Calculated properties

compound & space group & system & theory & remark & result \\
\hline
HfZrO4 & Pc & C on O's site next to W on Hf's site, polar orthorhombic phase, Hf and Zr in alternate (001) planes, charge +1, spin 1/2, on the O site with 2 Hf and 1 Zr at a mean 2.11 Å, about C1 symmetry, nucleus: Hf with 6 O at 2.03 to 2.23 Å and 1 C at 2.36 Å, 2.36 Å from the atom with the most spin & PBEsol on HSE06 geometries & hardly checked against measurements for such a metal; this charge is never the stable one; the isotropic part lacks core polarization & isotropic ¹⁷⁷Hf hyperfine coupling a -8.55 MHz; axial ¹⁷⁷Hf hyperfine coupling b (A∥ = a + 2b) -0.30 MHz \\
one Cr atom on free-standing monolayer 1H-MoS2 with two S vacancies, one in each face and as close as they can be, at 4% biaxial tension & - & where it lands, in a periodic sheet of 79 atoms & r²SCAN+rVV10 & - & highest filled level relative to the vacuum (on the atom's side) -5.58 eV; lowest empty level relative to the vacuum (on the atom's side) -4.94 eV \\
dissociative electron capture by ScCl2(NiPr2) in the gas phase giving ScCl2 + NiPr2⁻ & - & - & ωB97M-V//ωB97X-D3(BJ) & not checked against measurements & thermochemical threshold energy at 0 K 3.21 eV \\
the reaction Rh(CH2CHCH2)(CO)2* → Rh(CO)2* + CH2CHCH2* on Si-terminated MnP-type RhSi(011) (axes b < a < c) precovered with 7.6 CH3 per nm² & - & 1.58 nm² cell & harmonic transition-state theory on RPBE//rev-vdW-DF2 & the layer rearranges into a higher form than its reference, and a lower one may exist; the saddle has no imaginary mode on a rigid slab; the search may have missed a lower arrangement of the layer; may be too fast, as any rise to the separated fragments isn't counted; the reactant is unbound in this method, so this means little & log10 of the forward rate constant in s⁻¹ (200 °C) 13.0; log10 of the forward rate constant in s⁻¹ (300 °C) 13.1; log10 of the forward rate constant in s⁻¹ (400 °C) 13.1 \\
gaseous WCl4(OH) & - & name: tetrachloro(hydroxo)tungsten & binary-encounter-Bethe (BEB) theory on G0W0 levels//ωB97X-D3(BJ) & not checked against measurements & total electron-impact ionization cross section at 10 eV 0.0988 Å²; total electron-impact ionization cross section at 12 eV 0.453 Å²; total electron-impact ionization cross section at 15 eV 2.86 Å²; total electron-impact ionization cross section at 20 eV 7.85 Å²; total electron-impact ionization cross section at 30 eV 14.4 Å²; total electron-impact ionization cross section at 50 eV 19.4 Å² \\
bare Co(0001) & - & ordered monolayer of the carboxylic acid C12H24O3 (R-COOH → RCOO* + ½ H2, R = 11-hydroxyundecyl), 4.76 molecules per nm², 1 per cell & BEEF-vdW on rev-vdW-DF2 geometries & not checked against measurements; uncertain by about 0.2 μB & change in the ferromagnetic slab's spin moment on coating 0.0 μB per molecule \\
Ni3Si & Pm-3m & P trapped at a vacancy of Si, P next to 12 Ni & r2SCAN & - & shortest P-Ni distance 2.44 Å; distance of P from the nearest ideal Si site (a vacated one) 0.00 Å \\
InP (indium phosphide) & - & C–P complex (C_{P}–P_{In}), charge 0, spin 1/2, about Cs symmetry, nucleus: In with 4 P at 2.56 to 2.57 Å, 6.57 Å from the atom with the most spin & DD-PBE0 on HSE06 geometries & the isotropic part lacks core polarization & isotropic ¹¹⁵In hyperfine coupling a 93.0 MHz; axial ¹¹⁵In hyperfine coupling b (A∥ = a + 2b) 2.98 MHz \\
fluorinated monoclinic HfO2(-111) surface with 18.3 F atoms per nm² & - & one impact of a neutral 25 eV Cl atom, vertical incidence, aimed 0.1 Å from the highest Hf, line passing 0.54 Å from an F at z = +1.8 Å and 0.10 Å from an Hf at z = 0 (z up from the top), slab 0 K, depth below the host's top atom, negative above & r²SCAN molecular dynamics & one trajectory, not a mean & distance from the projectile to its nearest atom (at 0.8 fs) 3.21 Å; distance from the projectile to its nearest atom (at 6.2 fs) 2.59 Å; distance from the projectile to its nearest atom (at 11.6 fs) 1.97 Å; distance from the projectile to its nearest atom (at 17.3 fs) 1.45 Å; distance from the projectile to its nearest atom (at 21.1 fs) 1.32 Å; distance from the projectile to its nearest atom (at 25.4 fs) 1.51 Å \\
gaseous SnCl3(OSiMe3) & - & name: trichloro(trimethylsiloxo)tin & binary-encounter-Bethe (BEB) theory on Hartree-Fock orbitals with an ωB97M-V threshold & this method missed its lab check & peak total electron-impact ionization cross section 24.4 Å² \\
the Si vacancy on Mo/Si-terminated C11b MoSi2(103) & - & ideal cut & RPBE + transition-state theory with r²SCAN vibrations & the same calculation in r2SCAN missed its lab check on pure metals' adatoms; this ideal face wouldn't be stable in equilibrium & log10 of the defect's own diffusion coefficient in cm²/s at 300 °C (across [010]) -15.7 \\
4H-SiC & P63mc & Mg on Si's site next to interstitial H, on the quasi-cubic site of Si, net spin 1 μB at charge 0 and 0 μB at charge -1 & DD-r²SCAN & from an extrapolated curve; such barriers missed their lab check, and real ones can be far lower & classical capture barrier from the configuration-coordinate curves (hole capture at charge -1) 0.28 eV \\
H at an interstitial site near the interface between HfO2/SiO2 and strained Si0.75Ge0.25(001) (in-plane lattice parameter of Si) & - & 1.4 Å from the upper (001) face of Si0.75Ge0.25, interface 1, into amorphous SiO2, bonded to 2 Si (charge +1) or 1 Si (charge -1) & r2SCAN & one site in one model; shallow levels aren't counted; its rebonding leaves an atom further out short of a bond; its depth differs with its charge & stable charge with the Fermi level at the VBM of Si0.75Ge0.25 1 e; stable charge with the Fermi level at the CBM of Si0.75Ge0.25 -1 e \\
Al(N(CH3)2)F2 adsorbed on Al-terminated NiAl(100) & - & - & r²SCAN+rVV10//rev-vdW-DF2 & the same calculation in rev-vdW-DF2 missed its lab check on binding energies & harmonic free energy of adsorption at 10 Pa (200 °C) -1.96 eV; harmonic free energy of adsorption at 10 Pa (300 °C) -1.68 eV; harmonic free energy of adsorption at 10 Pa (400 °C) -1.39 eV \\
PtAl2 (platinum dialuminide) & Fm-3m & free-standing (110) slab, 2.92 nm thick,, number of atomic layers N = 14 & PBEsol on rescaled r²SCAN geometries & - & density of states at the Fermi level 0.397 states/(eV atom) \\
α-alumina & R-3c & C–La complex (C_{Al}–La_{Al}), charge 0, spin 1/2, about C1 symmetry, nucleus: La with 10 O at 2.11 to 2.97 Å, part of the defect, 3.17 Å from the atom with the most spin & DD-PBE0 on HSE06 geometries & - & net spin on the atom (in its Voronoi cell) 0.004 electrons \\
Pt(111)/wz-Al0.67Sc0.33N(0001)/Pt(111) heterostructure under short-circuit conditions & - & 8 cation planes, ordered alloy, rarer cation in zigzag chains, fcc Pt strained to fit, abrupt single-domain slab, outermost cation plane at the top interface entirely replaced by Sc, P pointing away from the top interface & TASK on r²SCAN+rVV10 geometries & the same calculation in HSE06 missed its lab check & electron barrier (interface that the polarization points away from) 2.77 eV; electron barrier (interface that the polarization points toward) 2.63 eV; hole barrier (interface that the polarization points away from) 1.04 eV; hole barrier (interface that the polarization points toward) 1.18 eV \\
thermal ALD of Rh on the Rh(211) surface from alternating pulses of [RhCl(PF3)2]2 and O2 & - & doses: 10 Pa for 2 s then 100 Pa for 10 s, with 5 s purges & a mean-field microkinetic model on RPBE//rev-vdW-DF2 (worse than guessing on published processes) & this model missed its lab check; every site acts as a step edge in the model; crowding rests on a rough rule; saturation is unsure, as dense layers rebuild the surface; no growth of Rh; that may be false, as this functional puts deposition too far uphill & net Rh growth per cycle (100 °C) 0.0052 atoms/nm² \\
H/Ge(111) at a coverage of one H on every top-layer Ge atom & - & etch step (*Ge)GeCl3 + HCl(g) → *GeH + GeCl4(g) (HCl breaking the last Ge-Ge back bond), lateral cell size: 1.25 nm² & r²SCAN+rVV10 & not checked against measurements & adsorption energy before reaction (negative if bound) -0.24 eV; reaction energy (from the separated reactants to the separated products) 0.40 eV; reaction energy (from the separated reactants to the adsorbed products, before desorption) 0.20 eV; desorption energy of the gaseous product 0.20 eV \\
atomic I on CsCl-type RuSi (110), Ru/Si termination, Cl precoverage 7.2 nm⁻² & - & periodic surface cell of 0.97 square nanometres & rev-vdW-DF2 & this method missed its lab check on clean surfaces; the layer rearranges into a higher form than its reference, and a lower one may exist & adsorption energy (negative if bound) -2.19 eV; change in adsorption energy from the clean surface (positive if weaker) 0.54 eV \\
the second intermediate in the aqueous cleavage of the B-N bond of B(NH2)2-NHB(NH2)2 (a cluster model of boron nitride) by HF & - & 3 further explicit waters, etchant at 1 mol/L, associative path; at this point: adduct & B3LYP-D4/C-PCM & - & B-N distance (bond to the leaving group) 1.584 Å; B-F distance (new bond) 1.438 Å; angle between the new bond and the bond to the leaving group 107 degrees \\
amorphous multicomponent oxide with In, Ga and Zn cations in a mole ratio of 3:2:1 & - & O atom (bonded to 2 In and 1 Ga; 3.44 Å from the defect) at an O vacancy (charge +2; the missing O was bonded to 1 In, 1 Ga and 1 Zn; nearest metals Ga at 2.2 Å, In at 2.5 Å, Zn at 2.6 Å, In at 3.1 Å and Ga at 3.5 Å) & r2SCAN & such values missed their lab check; a learned potential made the glass & quadrupole coupling C_Q of ¹⁷O 4.91 MHz; field-gradient asymmetry η 0.21 \\
H interstitial near the interface of SiO2 on both c-plane faces of 4H-SiC (model no. 3) & - & 2.0 Å into the amorphous SiO2 from interface 2, the C face, (000-1), of 4H-SiC against SiO2, bonded to 1 C at charge +1, bonded to 1 C at charge -1, Fermi level at the VBM of 4H-SiC, against H2 molecules & HISS & one site in one model; includes a wider rearrangement of the stack; its rebonding leaves an atom further out short of a bond; the H stays a proton, with its electrons on the stack's own atoms; not checked against measurements & formation energy (charge 0) 0.94 eV \\
single Pt adatom at a close-packed step on vicinal W(110) & - & - & transition-state theory on PBEsol with r²SCAN+rVV10's prefactor & the same calculation in r2SCAN+rVV10 missed its lab check on barriers & rate per path of descending the step by a hop (25 °C) 2.4 s⁻¹; rate per path of descending the step by a hop (100 °C) 490 s⁻¹; rate per path of descending the step by a hop (250 °C) 210000 s⁻¹; rate per path of descending the step by a hop (400 °C) 5.9e+06 s⁻¹ \\
cubic yttrium oxide & Ia-3 & Si–H complex (Si_{Y}–H_{i}), charge 0, C3 symmetry, local vibrational mode: the 2nd highest of 4, a bend or wag of H across its bond to Si, 2-fold degenerate & r2SCAN & the structure may be metastable in r2SCAN & isotope shift of the harmonic wavenumber (D in place of the defect's H) -244.8 cm-1; harmonic H/D wavenumber ratio (D in place of the defect's H) 1.363 \\
hydroxylated hexagonal La2O3(0001) surface at a coverage of 10.0 OH nm⁻² & - & Zr atom (in C4H13N2OZr; bonded to 2 N and O, and to 3 O of the surface) of the adsorbed product of the step O-Zr(NMe2)3* + H2O → O-Zr(NMe2)2(OH)* + HNMe2 (earlier: Zr(NMe2)4 binds at O-H and loses NMe2 as HNMe2), surface concentration Γ = 0.83 nm⁻² & PBEsol ΔSCF on r²SCAN+rVV10 geometries & not checked against measurements; one of several forms of this termination; the surface is metastable, as it has a lower form; the product may have lower forms; a little less sure, as it converged slowly; less sure for a transition metal in a compound & core-level Zr 3d5/2 binding-energy shift (relative to Zr bonded to 4 N in gaseous Zr(NMe2)4) -1.09 eV \\
interstitial O near the interfaces of ZrO2 over SiO2 on Si(001) & - & 1.5 Å into the amorphous SiO2 from interface 3, the second interface of SiO2 with ZrO2, bonded to 1 O + 1 Si at charge 0, bonded to 2 Si at charge -2 & TASK & one site in one model; shallow levels aren't counted & stable charge across the gap of Si -2 e \\
α-cristobalite SiO2(101) with 4.9 Q3 silanols per nm² & - & etch step (*O)3Si(OH) + HF(g) + NH3(g) → (*O)2SiF(OH) + *OH + NH3(g) (HF breaking the Si-O back bond, with NH3 as the proton's relay), in-plane supercell area: 1.63 nm2 & r²SCAN+rVV10 & this method missed its lab check on barriers; a barrierless path may exist; a better way to the gas may need less; a higher saddle may lie on the way; other bonds change too; the saddle covers only a later part of the step & overall barrier (largest rise from any state to a later one, desorption included) 1.79 eV \\
β-Si3N4(0001) with surface densities of 6.0 nm⁻² for OH and 6.0 nm⁻² for NH & - & band of the N-H stretch of weakly hydrogen-bonded NH bonded to two Si (one mode per cell) at the reacting site after the step O-H* + HfCl4 → O-HfCl3* + HCl, slab model with a cell area of 1.5 nm² & r²SCAN+rVV10 & such values missed their lab check in r2SCAN+rVV10; the product may have lower forms & harmonic wavenumber 3476 cm-1; harmonic wavenumber with D in place of H 2540 cm-1 \\
Ir3Ta & Pm-3m & cleavage fracture on (100) planes, L1₂ structure, cleaved between planes 1.95 Å apart, mixed Ir–Ta termination on one face and pure Ir on the other & r2SCAN & - & traction (at a rigid opening of 0.15 Å) 26.5 GPa; traction (at a rigid opening of 0.3 Å) 41.6 GPa; traction (at a rigid opening of 0.45 Å) 48.7 GPa; traction (at a rigid opening of 0.6 Å) 50.6 GPa; traction (at a rigid opening of 0.8 Å) 47.9 GPa; traction (at a rigid opening of 1.05 Å) 40.5 GPa \\
GaAlSb2 & P-4m2 & Cl substitutional on Sb (Cl_{Sb}), ordered alloy & r²SCAN+rVV10 with HSE06 band edges & spin-orbit coupling matters here, and is left out; a charge may not be stable & transition level above valence band (0/-1) 1.05 eV; transition level below conduction band (0/-1) 0.04 eV \\
Cl/Cu(110) at a coverage of 11.2 atoms/nm² & - & recoil ejection of Cu from the surface, kick along the outward normal to the Cu atom, which has 3 Cu-Cu and 3 Cu-Cl bonds to the surface and lies 0.84 Å below the highest atom, 0.72 nm² cell at 0 K, one trajectory after a recoil of 4.862 eV, the departing fragment being the kicked atoms with any ligands that hung on them, less any that have broken away & r²SCAN molecular dynamics & - & force pulling the departing fragment back (at 155.77 fs) 0.85 eV/Å; force pulling the departing fragment back (at 200.43 fs) 1.67 eV/Å; force pulling the departing fragment back (at 262.94 fs) 1.84 eV/Å \\